DFT results

Ti4CoZn3 (P4/mmm) was studied in PET-OMat-S (machine-learned potential) (remark: without LO-TO splitting), where its highest zone-center phonon frequency equals 258 cm⁻¹.